1. Mg₂SiSe₄ (Pnma, orthorhombic), hole self-trapping: r2SCAN level position above the VBM 0.55 eV, lattice deformation energy 0.55 eV